First-principles data

According to r2SCAN meta-GGA, Cu7Zn2Ga2 (Imm2) has a ΔHf of -0.04 eV per atom.

According to r2SCAN meta-GGA, the (110) surface of HfTi4C5 (I4/m) (9.8 Å film) has a D(E) averaged from about 0.2 eV below to about 0.2 eV above EF of 0.139 states/eV per atom.

According to SOGGA, the (010) surface of BaAg (Pnma, No. 62) (7.3 Å thick film) has a D(E) averaged from about 0.2 eV below to about 0.2 eV above EF of 0.730 states/eV per atom.

According to PET-MAD-S 1.6 (machine-learned potential), a neutral Se vacancy (site 4 of 5) in Ti3Se5 (P-1) (32-atom cell, Ti-rich) has a formation enthalpy of 1.10 eV.